V2O4F (space group Cm) was studied in r2SCAN+U+rVV10, where its cell volume per atom equals 12.3 Å³/atom. ErReO5 (erbium rhenium oxide) (space group C222_1) was studied in PBE0, where its cell volume per atom equals 15.6 Å³/atom. Within r2SCAN+rVV10, Cd5P2I4 (space group C222) is found to have a cell volume per atom of 33.6 Å³/atom. SrCaNi2H6 (strontium calcium nickel hydride) (space group P4/mmm) was studied in r2SCAN, where its cell volume per atom equals 9.2 Å³/atom.